Computed values

## (101) surface of α-cristobalite SiO2 with 4.9 Q³ silanols/nm², band of the Si-O stretch of OH bonded to Si (mixed with the bend of OH bonded to Si; motion of the slab's own bonds; 6 modes per cell) at the reacting site before the step O-H* + SiMe2(NMe2)2 → O-SiMe(NMe2)2* + CH4, 1.6 nm² surface cell
rev-vdW-DF2 results
average interatomic distance in the bonds that stretch: 1.645 angstrom

## Zn substituting for Ir at the Σ5 (310)[001] symmetric tilt grain boundary in CsCl-type IrAl, one solute atom per 0.85 nm²
DFT (PBEsol) results
remark: not checked against measurements
E_seg at the most stable segregation site, relative to a substitutional site in bulk IrAl (negative if bound): -1.07 eV

## N on Si's site near the interface of nitrided SiO2 on Si(001), 4.2 Å on the silicon side of interface no. 1
TASK results
remark: one site in one model; shallow levels aren't counted
equilibrium charge state at E_F = E_VBM of Si: 0.00 e
thermodynamically stable charge state for E_F at the Si CBM: -1 e

## an O vacancy near the interface of HfO2 on Si(001), 2.7 Å into the amorphous HfO2 from interface 1, the upper (001) face of Si against HfO2, total charge +2, reaction: H in the O vacancy + H on a nearby anion → the vacancy + H2
HISS results
remark: one path at one site in one model; the vacancy has moved by the end; not checked against measurements
reverse barrier: 1.71 eV
E_FS − E_IS: -0.63 eV

## 0.25 ML O(hcp)/Ru(0001)-(2×2), C atom (bonded to 3 H and Al) of intact adsorbed AlMeCl2, adsorbed at an areal density of 0.99/nm²
RPBE ΔSCF on r2SCAN+rVV10 geometries results
remark: not checked against measurements; the hole is probably overscreened in this small cell
core-level C 1s binding-energy shift (relative to C bonded to 3 H and Al in gaseous AlMeCl2, after adding the adsorbate-free surface's work function): -1.48 eV

## alpha-quartz GeO2 (P3121), P on Ge's site, charge +1, C2 symmetry
RPBE at r2SCAN's lattice results
average distance between the defect P atom and 4 neighboring O atoms: 1.561 angstrom

## gaseous YH2(OH), name: dihydrido(hydroxo)yttrium
binary-encounter-Bethe (BEB) theory on G0W0 levels//ωB97X-D3(BJ) results
remark: not checked against measurements
peak value of the total electron ionisation cross-section Q_ion: 8.24 Å²
position of the maximum in the electron ionisation cross-section: 66 eV

## m-zirconium dioxide, strontium replacing zirconium next to niobium replacing zirconium (SrZr–NbZr), most stable configuration of each charge state
hybrid DFT (HSE06) results
remark: the pair may not be bound; not checked against measurements
defect relaxation volume in charge state -3 at E_F = E_VBM: 14.5 Å3
charge-state -3 relaxation volume, Fermi level pinned to the conduction band edge: 16.2 Å3

## the aqueous cleavage of the In-N bond of In(OH)2(H2O)-NHIn(OH)2(H2O) (a cluster model of InN) by HF2⁻, 3 further explicit waters, etchant at 1 mol/L, a path on which the metal first binds the new group
r2SCAN-D4/SMD//B3LYP-D4 results
remark: this method missed its lab check; includes the metal's uptake of water; the metal may hold too few waters; forms with a further bridge, which can be much lower, were left out
Gibbs free energy of the reactant complex relative to the separated reactants at 25 °C: -61.8 kJ/mol
Gibbs free energy of TS2 (In–F bond formation) relative to the separated reactants at 25 °C: -51.3 kJ/mol
relative Gibbs energy of TS3 (In-N scission, 25 °C, separated reactants = 0): -20.1 kJ/mol

## HfO2/SiO2 on Si0.75Ge0.25(001) strained to Si, added C atom (bonded to 3 H at 1.08 to 1.09 Å and 1 Si at 1.86 Å; 0.3 Å into the amorphous SiO2 from the Si0.75Ge0.25/SiO2 interface at the channel's upper face) at a Si dangling bond (backed by one Ge, one O and one Si) with added CH3 (charge 0; 0.2 Å into the amorphous SiO2 from the Si0.75Ge0.25/SiO2 interface at the channel's upper face) in a stack
r2SCAN ΔSCF on HSE06 geometries results
remark: atoms' shifts narrowly missed their lab check; one small model of the interface; the alloy is an ordered stand-in
carbon 1s core-electron binding energy (ref. Si0.75Ge0.25 VBM, single-line experimental calibration): 283.52 eV

## clean Ta(110) surface, surface Ta atom (bonded to 10 Ta, and to C of the adsorbate; level with the adsorbate-free surface's top heavy atom) beside the adsorbed product of the step Et* → CH2=CH2* + H* (earlier: Et is adsorbed alone), adsorbed at an areal density of 0.81/nm²
r2SCAN on r2SCAN+rVV10 geometries results
remark: the product may have lower forms
Bader charge on Ta in the ground state: 0.20 e
Bader charge of Ta with the core hole (hole charge included): -0.52 e

## gaseous HCS, name: thioformyl radical
binary-encounter-Bethe (BEB) theory on G0W0 levels//ωB97X-D3(BJ) results
remark: not checked against measurements
ionization rate constant K_iz for Maxwellian electrons at T_e = 2 eV: 2.4e-16 m³/s
ionization rate constant K_iz for Maxwellian electrons at T_e = 3 eV: 1.7e-15 m³/s
ionization rate constant K_iz for Maxwellian electrons at T_e = 5 eV: 9.8e-15 m³/s
ionization rate constant K_iz for Maxwellian electrons at T_e = 10 eV: 4.7e-14 m³/s

## isolated slab with 2 metal-atom layers built from bulk ferroelectric Pca21 Hf0.5Zr0.5O2 in the (010) orientation, polar axis along c, alternating Hf and Zr planes, 2 H2O adsorbed per 27 Å² surface cell on each side
r2SCAN on r2SCAN+rVV10 geometries results
remark: the same calculation in r2SCAN+rVV10 missed its lab check
specific surface energy (mean of both faces, relative to the crystal and free H2O at 0 K): -0.16 J/m2

## bare ZrN(100) surface, ordered monolayer of the carboxylic acid C5H10O2 (R-COOH → RCOO* + ½ H2, R = butyl), surface density 3.82 molecules per nm², 2 in each cell
BEEF-vdW on rev-vdW-DF2 geometries results
remark: this kind of calculation missed its lab check; such changes were mostly too negative
work function change upon coating: 0.25 eV

## hydroxylated (-111) face of monoclinic-phase HfO2 with singly coordinated OH at 2.3 nm⁻² and bridging OH at 2.3 nm⁻², band of the bend of OH bonded to Hf and Zr (mixed with the Zr-O stretch of OH bonded to Hf and Zr; symmetric Hf-O stretch of OH bonded to two Hf; the lower in wavenumber of 2 such; one mode per cell) at the reacting site after the step O-H* + ZrCl4 → O-ZrCl3* + HCl, 1.3 nm² surface cell
DFT (PBEsol) results
remark: not checked against measurements; the product may have lower forms; less sure, as it couples to atoms that were held
infrared intensity I_⊥ (per cell, field perpendicular to the surface plane): 23 km/mol

## stepped Ag(100) surface with a single Ru adatom at a close-packed step
r2SCAN+rVV10 results
remark: the adatom is metastable, as it's lower once it enters or rearranges the surface
step attachment energy at the ascending step edge, relative to the terrace (negative if bound to the step): -0.487 eV

## Mn diffusion along the Σ5(310)[001] STGB in fcc Ir
RPBE results
remark: the same calculation in r2SCAN missed its lab check
segregation energy from the energetically most favorable site in bulk iridium (negative if exothermic): -0.10 eV

## the aqueous cleavage of the Si-Si bond of Si(OH)3-Si(SiH3)3 (a cluster model of silicon) by HF, 3 further explicit waters, etchant at 1 mol/L, associative path
ωB97M-V/SMD//B3LYP-D4 results
remark: this method missed its lab check; the change with temperature is unreliable
Gibbs free energy barrier at 80 °C (largest rise from the reactants or any preceding minimum): 62.6 kJ/mol
log10(k_Eyring/s⁻¹) per bond at 80 °C with 1 mol/L etchant: 3.6

## homogeneous gas reaction in which WH3(O)F and SiH4 swap ligands to yield WH4(O) and SiH3F
r2SCAN-D4//ωB97X-D3(BJ) results
remark: not checked against measurements
Δ_rH(298 K): 82.5 kJ/mol

## zinc-blende ZnSe, zinc vacancy defect (VZn), spin-polarized, total moment 1 μB at charge state +1 and 0 μB at charge state 0
hybrid DFT (HSE06) results
remark: the same atoms are lower as another defect; such energies were too low in their lab check
vertical optical emission energy, conduction band to defect, charge +1 before capture: 2.04 eV
Franck-Condon photoionization energy for hole release from charge +1: 0.38 eV

## the gas-phase oxidative addition CoCl2 + CH4 → CoH(CH3)Cl2
PBE0-D3(BJ)//ωB97X-D3(BJ) results
remark: the same calculation in ωB97M-V missed its lab check on activation energies
activation enthalpy at 298 K relative to the separated reactants on the doublet surface: 217.3 kJ/mol

## zinc-blende indium(III) phosphide, antimony replacing indium (SbIn), spin-polarized, total moment 0 μB at charge state +2 and 1 μB at charge state +1
DD-r2SCAN results
remark: such values missed their lab check
relaxation energy in charge state +2, from the equilibrium geometry of charge state +1: 0.28 eV
Huang–Rhys S of the final charge state +2 after a vertical transition at the geometry of charge state +1: 11
effective phonon energy ħΩ in charge state +2, along the +2/+1 configuration coordinate: 25 meV
relaxation energy in charge state +1, from the equilibrium geometry of charge state +2: 0.28 eV
Huang–Rhys S of the final charge state +1 after a vertical transition at the geometry of charge state +2: 11
effective phonon energy ħΩ in charge state +1, along the +2/+1 configuration coordinate: 24 meV

## TiBr4/Si(111):H, with each top-layer Si bonded to a single H, molecular adsorption, coverage 0.87 nm⁻²
r2SCAN+rVV10 results
min. nonbonded d(Br···H), Br in adsorbate, H in surface: 3.21 angstrom
largest change in Br-Ti bond length on adsorption: 0.002 angstrom

## Al2SbAs (P-4m2), Cl on Sb's site, an ordered alloy
DD-RSH-CAM results
remark: spin-orbit coupling matters here, and is left out
E(2+/0) - E_VBM: 0.61 eV
E_CBM - E(2+/0): 0.81 eV